ZrO2 (Pca21) by r2SCAN meta-GGA -> bulk elastic modulus 205 GPa [observed: ZrO2 (ZrO2 type, 7-coordinated, P21/c): bulk modulus = 210 GPa]